hexagonal magnesium manganese arsenide (Mg6MnAs2) [P-62m], +1.5% uniaxial deformation along [0001]
functional: TPSS
net magnetic moment: 0.43 μB per atom

NiBeZn2S4 [I-42m]
functional: PET-OMat-S (machine-learned potential)
lowest optical phonon at the zone centre (negative if imaginary): 97.52 cm⁻¹

Mg2ZrRu4Ge [P4/mmm]
functional: AM05
density of states within about 0.2 eV of the Fermi level: 0.975 states/eV per atom

V2PSe2 [R-3m], on the lattice of Ti2PSe2
functional: PBEsol+DMFT
largest lasting moment of a d shell in the paramagnet: 0.587 μB
largest instantaneous moment of a d shell: 1.953 μB
mass enhancement of the quasiparticles: 1.567

rhombohedral Hf4IrNi3 intermetallic [R-3m]
functional: r2SCAN
density: 13.84 g/cm³
mean distance to the nearest neighbour: 2.731 Å
lattice constant a: 4.510 Å
lattice constant c: 22.11 Å
mean distance from the Hf site to its first shell of neighbours: 2.871 Å

tetragonal magnesium cadmium zinc telluride (Mg2CdZnTe4) [I-42m], biaxially strained by -1% in the (001) plane
functional: PBEsol
hole mass (harmonic mean over directions): 0.292 m_e
energy relative to the unstrained cell: 0.913 meV/atom
mean in-plane stress, positive in tension: -0.429 GPa

Si5GeC4 [Imm2], +2% uniaxial strain along [100], other dimensions held
functional: LAK
density of states within about 0.2 eV of the Fermi level: 0.072 states/eV per atom

tetragonal hafnium titanium nitride (HfTiN) [P4/nmm]
functional: HSE06
calculated band gap: 0.00 eV

rhombohedral sodium uranium nitride (NaUN4) [R-3m]
functional: HSE06
calculated band gap: 0.00 eV

InNi5 [P-62m]
functional: SevenNet-0 (machine-learned potential)
lowest optical phonon at the zone centre (negative if imaginary): 124.0 cm⁻¹

tetragonal barium vanadium lead oxide (BaV2PbO6) [P4/mmm]
functional: r2SCAN-L
density of states within about 0.2 eV of the Fermi level: 0.356 states/eV per atom
spin polarisation near the Fermi level: 87.41 %
largest spin moment on one atom: 1.021 μB

Mn3PtPdNi7 [Pmmm]
functional: SOGGA
volume: 11.6 Å³ per atom

Ga7As5Sb2 [R3m]
functional: PBEsol
volume: 24.3 Å³ per atom

rhombohedral carbon dioxide [R-3c], P = 0.5 GPa
functional: RS-DDH
calculated smallest direct gap: 11.70 eV

monoclinic PdAu2In6 intermetallic [C2/m], C2/m ordering
functional: PBEsol
density of states within about 0.4 eV of the Fermi level: 0.343 states/eV per atom
energy relative to the Immm order: -0.354 meV/atom

monoclinic C5Br8F4N2O [C2/c]
functional: r2SCAN+rVV10
mean distance from the Br site to its first shell of neighbours: 1.963 Å

tetragonal NbIrCuAl intermetallic [P42/mmc]
functional: PET-OMat-S (machine-learned potential)
shear modulus (Hill average): 47.02 GPa
Young's modulus (Hill average): 130.2 GPa
elastic constant C11: 310.9 GPa
elastic constant C12: 75.43 GPa
elastic constant C13: 170.9 GPa
elastic constant C33: 239.6 GPa

hexagonal vanadium gallium silicide (V2GaSi) [P63/mmc]
functional: HSE06
elastic constant C33: 223.3 GPa
elastic constant C44: 121.5 GPa
Poisson's ratio (Hill average): 0.306

La2Pd4Al3Si [P-4m2]
functional: PBEsol
volume: 18.9 Å³ per atom

HgCd5Se3Te3 [Pm]
functional: WC
volume: 30.8 Å³ per atom

Zn4AtI7 [Cm]
functional: HSE12
calculated band gap: 2.66 eV

gray arsenic, biaxially strained by +2.4% in the (0001) plane
functional: r2SCAN+D3(BJ)
lowest optical phonon at the zone centre (negative if imaginary): 161.4 cm⁻¹

monoclinic magnesium zinc cadmium oxide (Mg2ZnCdO4) [C2/m]
functional: MACE-MPA-0 (machine-learned potential)
bulk modulus: 142 GPa

tetragonal PdCaSi2Ge [I4mm]
functional: SevenNet-0 (machine-learned potential)
bulk modulus: 74 GPa

trigonal niobium tungsten aluminum boride (Nb3WAl2B2) [P3m1]
functional: HISS
volume: 14.5 Å³ per atom

monoclinic C6H14N2 [P21/c], biaxially strained by +2.25% in the (001) plane
functional: rVV10
mean electron effective mass: 1.45 electron masses

monoclinic Cd5SnS3Te3 [Cm]
functional: PBEsol
volume: 24.2 Å³ per atom

CoNiAgSb4 [C2/m], +1% biaxial strain in the (010) plane
functional: PBEsol
volume: 20.1 Å³ per atom

trigonal In3Sc2BN6 [P3m1]
functional: SevenNet-l3i5 (machine-learned potential)
volume: 11.4 Å³ per atom

Co2MnGa [P4/mmm], started as P4/mmm (form 2)
functional: SevenNet-l3i5 (machine-learned potential)
remark: doubtful: it relaxed to a cell whose proportions differ from the given one's by over 8%
shear modulus (Hill average): 49.66 GPa
Young's modulus (Hill average): 130.3 GPa
elastic constant C11: 186.9 GPa
elastic constant C12: 49.10 GPa
elastic constant C13: 109.0 GPa
elastic constant C33: 128.3 GPa

tetragonal Hf2Ir2Zn intermetallic [P4/mbm]
functional: AM05
remark: doubtful: it includes the strain energy of another functional's geometry
formation energy: -0.61 eV per atom

monoclinic hafnium tantalum telluride (HfTa2Te6) [C2/m]
functional: rev-vdW-DF2
volume: 27.5 Å³ per atom